{"compound": "Be and Hf co-doped wurtzite GaN (16.7% and 16.7% of cation sites, respectively)", "system": "unstressed, one Ga32Be8Hf8N48 SQS, uniform polarity inversion across the flat-layer hexagonal state", "method": "DFT-PBEsol", "remark": "not checked against measurements", "switching barrier [meV per formula unit]": 278.8, "energy of the reversed state relative to the start, with the dopants left in place [meV per formula unit]": -0.6, "spontaneous polarization (half the charge switched along c) [μC/cm²]": 124.8}